Computed values

rev-vdW-DF2 gives Al(C2H5)(CH3) adspecies on the Al termination of Al3Ti(110) (remark: some starts fell apart, so it may be short-lived) a minimum adsorbate–surface Al–Ti distance of 2.88 Å, a minimum Al(ads)-Al(surf) bond distance of 3.02 Å, a longest Al–C bond in the adsorbed species of 2.01 Å and a r(C–C) within the adsorbate of 1.54 Å.

rev-vdW-DF2 gives adsorbed AlBrI on the Al-terminated γ-TiAl(110) surface a minimum adsorbate–surface Al–Ti distance of 2.57 Å, a minimum Al(ads)-Al(surf) bond distance of 2.83 Å, a minimum adsorbate–surface Br–Al distance of 2.73 Å, a minimum adsorbate–surface I–Al distance of 3.00 Å, a d_Al–Br of the adsorbed species of 2.44 Å and a d_Al–I of the adsorbed species of 2.64 Å.